{"formula": "BiO2SY", "sg": "P3m1", "xc": "r2SCAN", "remark": "signs depend on the cell's orientation", "piezoelectric stress constant (e15) [C/m2]": -1.00, "piezoelectric stress constant (e22) [C/m2]": 0.29, "piezoelectric stress constant (e31) [C/m2]": -0.85, "piezoelectric stress constant (e33) [C/m2]": -0.02}
{"formula": "Ge2O3(SO4)", "sg": "Pmn21", "xc": "r2SCAN+rVV10 and r2SCAN", "remark": "signs depend on the cell's orientation", "piezoelectric stress constant (e15) [C/m2]": 0.27, "piezoelectric stress constant (e24) [C/m2]": 0.09, "piezoelectric stress constant (e31) [C/m2]": -0.06, "piezoelectric stress constant (e32) [C/m2]": -0.01, "piezoelectric stress constant (e33) [C/m2]": 0.40}
{"formula": "Sr4OI6", "sg": "P63mc", "xc": "r2SCAN+rVV10 and r2SCAN", "remark": "signs depend on the cell's orientation", "piezoelectric stress constant (e15) [C/m2]": -0.03, "piezoelectric stress constant (e31) [C/m2]": 0.00, "piezoelectric stress constant (e33) [C/m2]": -0.08}
{"formula": "CdMgSe4Zn2", "sg": "I-42m", "xc": "r2SCAN+rVV10 and r2SCAN", "remark": "signs depend on the cell's orientation", "piezoelectric stress constant (e14) [C/m2]": 0.17, "piezoelectric stress constant (e36) [C/m2]": 0.12}
{"formula": "FeLiO4Si", "sg": "Pc", "xc": "r2SCAN+U and HSE06", "remark": "signs depend on the cell's orientation", "piezoelectric stress constant (e31) [C/m2]": 0.08, "piezoelectric stress constant (e32) [C/m2]": -0.05, "piezoelectric stress constant (e33) [C/m2]": 0.05, "piezoelectric stress constant (e35) [C/m2]": 0.14}
{"formula": "strontium cobalt vanadate (SrCo2V2O8)", "sg": "I4_1cd", "xc": "r2SCAN+U and HSE06", "remark": "signs depend on the cell's orientation", "piezoelectric stress constant (e15) [C/m2]": -0.32, "piezoelectric stress constant (e31) [C/m2]": -0.27, "piezoelectric stress constant (e33) [C/m2]": -0.61}
{"formula": "MoO7SeZn2", "sg": "P2_1", "xc": "r2SCAN", "remark": "signs depend on the cell's orientation", "piezoelectric stress constant (e34) [C/m2]": -0.07, "piezoelectric stress constant (e36) [C/m2]": 0.14}
{"formula": "Al3GaSb4", "sg": "P-43m", "xc": "r2SCAN+rVV10 and r2SCAN", "remark": "signs depend on the cell's orientation", "piezoelectric stress constant (e14) [C/m2]": -0.12}
{"formula": "MoSe3TeW", "sg": "P-6m2", "xc": "r2SCAN+rVV10 and r2SCAN", "remark": "signs depend on the cell's orientation", "piezoelectric stress constant (e22) [C/m2]": 0.13}
{"formula": "CuGaS4Sn", "sg": "I-4", "xc": "r2SCAN", "remark": "signs depend on the cell's orientation", "piezoelectric stress constant (e14) [C/m2]": -0.14, "piezoelectric stress constant (e15) [C/m2]": 0.11, "piezoelectric stress constant (e31) [C/m2]": 0.08, "piezoelectric stress constant (e36) [C/m2]": -0.27}
{"formula": "VOF", "sg": "P21", "xc": "r2SCAN+U and HSE06", "remark": "signs depend on the cell's orientation", "piezoelectric stress constant (e14) [C/m2]": -0.05, "piezoelectric stress constant (e16) [C/m2]": -0.04, "piezoelectric stress constant (e21) [C/m2]": 0.01, "piezoelectric stress constant (e22) [C/m2]": -0.08, "piezoelectric stress constant (e23) [C/m2]": 0.08, "piezoelectric stress constant (e25) [C/m2]": -0.02}
{"formula": "digallium trisulfide (Ga2S3)", "sg": "Cm", "xc": "r2SCAN+rVV10 and r2SCAN", "remark": "signs depend on the cell's orientation", "piezoelectric stress constant (e11) [C/m2]": 0.10, "piezoelectric stress constant (e12) [C/m2]": -0.06, "piezoelectric stress constant (e13) [C/m2]": -0.12, "piezoelectric stress constant (e15) [C/m2]": -0.05, "piezoelectric stress constant (e24) [C/m2]": -0.02, "piezoelectric stress constant (e26) [C/m2]": -0.10}
{"formula": "silver metagermanate (Ag2GeO3)", "sg": "Cmc2_1", "xc": "r2SCAN", "remark": "signs depend on the cell's orientation", "piezoelectric stress constant (e15) [C/m2]": -0.01, "piezoelectric stress constant (e24) [C/m2]": 0.07, "piezoelectric stress constant (e31) [C/m2]": 0.48, "piezoelectric stress constant (e32) [C/m2]": -0.07, "piezoelectric stress constant (e33) [C/m2]": -1.69}
{"formula": "MnNa5O4", "sg": "Pmn2_1", "xc": "r2SCAN+U and HSE06", "remark": "signs depend on the cell's orientation", "piezoelectric stress constant (e15) [C/m2]": 0.26, "piezoelectric stress constant (e24) [C/m2]": 0.32, "piezoelectric stress constant (e31) [C/m2]": 0.34, "piezoelectric stress constant (e32) [C/m2]": 0.20, "piezoelectric stress constant (e33) [C/m2]": 0.06}
{"formula": "IrSSb", "sg": "Pca2_1", "xc": "r2SCAN", "remark": "signs depend on the cell's orientation", "piezoelectric stress constant (e15) [C/m2]": -0.14, "piezoelectric stress constant (e24) [C/m2]": -0.03, "piezoelectric stress constant (e31) [C/m2]": -0.05, "piezoelectric stress constant (e32) [C/m2]": 0.02, "piezoelectric stress constant (e33) [C/m2]": 0.18}
{"formula": "Cu2Se2SiTe2Zn", "sg": "C2", "xc": "r2SCAN", "remark": "signs depend on the cell's orientation", "piezoelectric stress constant (e34) [C/m2]": 0.05, "piezoelectric stress constant (e36) [C/m2]": 0.03}
{"formula": "As4BeCdSi2", "sg": "I-4", "xc": "r2SCAN", "remark": "signs depend on the cell's orientation", "piezoelectric stress constant (e14) [C/m2]": 0.07, "piezoelectric stress constant (e15) [C/m2]": -0.01, "piezoelectric stress constant (e31) [C/m2]": 0.03, "piezoelectric stress constant (e36) [C/m2]": 0.14}
{"formula": "BiCaO3", "sg": "R3", "xc": "r2SCAN", "remark": "signs depend on the cell's orientation", "piezoelectric stress constant (e11) [C/m2]": -0.32, "piezoelectric stress constant (e14) [C/m2]": 0.30, "piezoelectric stress constant (e15) [C/m2]": 0.04, "piezoelectric stress constant (e22) [C/m2]": 0.53, "piezoelectric stress constant (e31) [C/m2]": 0.51, "piezoelectric stress constant (e33) [C/m2]": 0.61}
{"formula": "GeSe4Sr3", "sg": "Pmn2_1", "xc": "r2SCAN+rVV10 and r2SCAN", "remark": "signs depend on the cell's orientation", "piezoelectric stress constant (e15) [C/m2]": -2.27, "piezoelectric stress constant (e24) [C/m2]": 0.10, "piezoelectric stress constant (e31) [C/m2]": -0.16, "piezoelectric stress constant (e32) [C/m2]": -0.04, "piezoelectric stress constant (e33) [C/m2]": -0.03}
{"formula": "B2CS", "sg": "I-42d", "xc": "r2SCAN", "remark": "signs depend on the cell's orientation", "piezoelectric stress constant (e14) [C/m2]": 0.88, "piezoelectric stress constant (e36) [C/m2]": 0.81}
{"formula": "AgCu2PS4", "sg": "Pmn2_1", "xc": "r2SCAN", "remark": "signs depend on the cell's orientation", "piezoelectric stress constant (e15) [C/m2]": 0.14, "piezoelectric stress constant (e24) [C/m2]": 0.09, "piezoelectric stress constant (e31) [C/m2]": 0.17, "piezoelectric stress constant (e32) [C/m2]": 0.12, "piezoelectric stress constant (e33) [C/m2]": -0.29}
{"formula": "PbNi(SeO3)2", "sg": "Cmc21", "xc": "r2SCAN+U and HSE06", "remark": "signs depend on the cell's orientation", "piezoelectric stress constant (e15) [C/m2]": 1.68, "piezoelectric stress constant (e24) [C/m2]": 0.62, "piezoelectric stress constant (e31) [C/m2]": 0.15, "piezoelectric stress constant (e32) [C/m2]": 0.26, "piezoelectric stress constant (e33) [C/m2]": 0.14}
{"formula": "Ag3S2Se2Ta", "sg": "Cmm2", "xc": "r2SCAN+rVV10 and r2SCAN", "remark": "signs depend on the cell's orientation", "piezoelectric stress constant (e15) [C/m2]": 0.04, "piezoelectric stress constant (e24) [C/m2]": -0.05, "piezoelectric stress constant (e31) [C/m2]": 0.03, "piezoelectric stress constant (e32) [C/m2]": -0.05, "piezoelectric stress constant (e33) [C/m2]": -0.01}
{"formula": "B3LiS6Sr", "sg": "Cc", "xc": "r2SCAN", "remark": "signs depend on the cell's orientation", "piezoelectric stress constant (e11) [C/m2]": 0.08, "piezoelectric stress constant (e12) [C/m2]": -0.21, "piezoelectric stress constant (e13) [C/m2]": 0.00, "piezoelectric stress constant (e15) [C/m2]": 0.00, "piezoelectric stress constant (e24) [C/m2]": 0.02, "piezoelectric stress constant (e26) [C/m2]": -0.11}
{"formula": "CFeO5", "sg": "P1", "xc": "r2SCAN+U+rVV10 and HSE06", "remark": "signs depend on the cell's orientation", "piezoelectric stress constant (e11) [C/m2]": 0.30, "piezoelectric stress constant (e12) [C/m2]": 0.12, "piezoelectric stress constant (e13) [C/m2]": -0.16, "piezoelectric stress constant (e14) [C/m2]": -0.02, "piezoelectric stress constant (e15) [C/m2]": -0.01, "piezoelectric stress constant (e16) [C/m2]": 0.46}
{"formula": "Ag2F8Sr", "sg": "I422", "xc": "r2SCAN", "remark": "signs depend on the cell's orientation", "piezoelectric stress constant (e14) [C/m2]": -0.03}
{"formula": "InGa7As8", "sg": "F-43m", "xc": "r2SCAN", "remark": "signs depend on the cell's orientation", "piezoelectric stress constant (e14) [C/m2]": -0.23}
{"formula": "FeO24P6Sb3", "sg": "R3", "xc": "r2SCAN+U and HSE06", "remark": "signs depend on the cell's orientation", "piezoelectric stress constant (e11) [C/m2]": 0.01, "piezoelectric stress constant (e14) [C/m2]": 0.05, "piezoelectric stress constant (e15) [C/m2]": -0.05, "piezoelectric stress constant (e22) [C/m2]": -0.02, "piezoelectric stress constant (e31) [C/m2]": -0.02, "piezoelectric stress constant (e33) [C/m2]": -0.07}
{"formula": "Cu2In2STe3", "sg": "C2", "xc": "r2SCAN+rVV10 and r2SCAN", "remark": "signs depend on the cell's orientation", "piezoelectric stress constant (e34) [C/m2]": 0.09, "piezoelectric stress constant (e36) [C/m2]": 0.03}
{"formula": "boron nitride (BN)", "sg": "F-43m", "xc": "r2SCAN", "remark": "signs depend on the cell's orientation", "piezoelectric stress constant (e14) [C/m2]": -0.97}
{"formula": "LuO6Y3", "sg": "C2", "xc": "r2SCAN", "remark": "signs depend on the cell's orientation", "piezoelectric stress constant (e14) [C/m2]": 0.01, "piezoelectric stress constant (e16) [C/m2]": 0.02, "piezoelectric stress constant (e21) [C/m2]": 0.02, "piezoelectric stress constant (e22) [C/m2]": 0.03, "piezoelectric stress constant (e23) [C/m2]": 0.06, "piezoelectric stress constant (e25) [C/m2]": 0.00}
{"formula": "Ca2P2Zn", "sg": "Cmc2_1", "xc": "r2SCAN", "remark": "signs depend on the cell's orientation", "piezoelectric stress constant (e15) [C/m2]": -0.04, "piezoelectric stress constant (e24) [C/m2]": -0.42, "piezoelectric stress constant (e31) [C/m2]": 0.02, "piezoelectric stress constant (e32) [C/m2]": -0.64, "piezoelectric stress constant (e33) [C/m2]": 0.84}